{"compound": "dreyerite (BiVO₄)", "system": "under biaxial strain of +2.4% in the (001) plane, other dimensions fixed", "method": "r2SCAN", "mean distance to the closest neighbouring atom [angstrom]": 1.850, "min. Bi–1NN distance [angstrom]": 2.463, "d_max from Bi to its first coordination shell [angstrom]": 2.514}